{"compound": "monoclinic HfO2", "space_group": "P21/c", "system": "Lu on Hf's site next to Y on Hf's site", "method": "HSE06", "remark": "the host may rearrange around Lu_Hf–Y_Hf(+2); the host may rearrange around Y_Hf(+1)", "binding energy (positive if they attract) (Lu_Hf(+1) + Y_Hf(+1) → Lu_Hf–Y_Hf(+2)) [eV]": 1.12}